Simulation summary

| crystal | symmetry | system | functional | remark | result |
|---|---|---|---|---|---|
| diamond cubic Si | Fd-3m | F on Si's site, charge +1, F relaxed off the site | r2SCAN | - | d(F–Si) for the nearest Si atom among the neighbours of F and of its original site 1.65 Å; length of each of the 2nd through 4th shortest F–Si contacts, counting neighbors of F and of its unrelaxed position 2.90 Å |
| 4H-SiC | P63mc | F on C's site, 4H polytype, hexagonal (h) C site, charge -1, F relaxed off the site | PBEsol | from a small supercell, whose images affect the defect strongly | fluorine–silicon separation for the 4th closest Si in the combined coordination environment of F and its unrelaxed site 2.52 Å; longitudinal spring constant between fluorine and its 4th nearest silicon atom among the neighbors of its relaxed and initial positions 1.6 eV/Å² |